Crystal & Space group & Functional & Result \\
\hline
Sc$_{2}$In$_{3}$AlN$_{6}$ & P2/m & SevenNet-l3i5 (machine-learned potential) & shear modulus (Hill average) 90.34 GPa; Young's modulus (Hill average) 232.4 GPa; Poisson's ratio (Hill average) 0.286; longitudinal speed of sound in a polycrystal 6.870 km/s; transverse speed of sound in a polycrystal 3.761 km/s; elastic Debye temperature 548.2 K \\
Sc3Al & P63/mmc & r2SCAN meta-GGA & density of states within about 0.2 eV of the Fermi level 1.450 states/eV per atom \\